Calculated properties

an Al4 As1 Ga1 P4(11-20) slab (space group R3m) (5.8 Å thin film) was studied in HSE06, where its calculated smallest direct gap equals 1.134 eV.
a Nb3 Ta1(110) slab (space group Fm-3m) (6.9 Å thin film) was studied in GGA-PBEsol, where its work function equals 4.75 eV.